Computed values

When a Nb atom (in Cl2Nb; bonded to 2 Cl, and to 4 Mo of the surface) of reacted NbCl5 (split into Cl2Nb (on Mo) and 3 × Cl (on Mo)) on bare Mo(110) (coverage 0.89 per nm²) is calculated with r²SCAN ΔSCF on r²SCAN+rVV10 geometries (remark: its lab check passed, but had no case like this; its calibration, in a metal, may not carry over; other products may be lower; less sure for a transition metal in a compound), the binding energy of the Nb 3d5/2 photoemission line (zero at the Fermi level, calibrated using one measured line) is 203.41 eV.